Computed values

## Pd3In2S2 (R-3m)
r²SCAN results
bulk modulus B: 78 GPa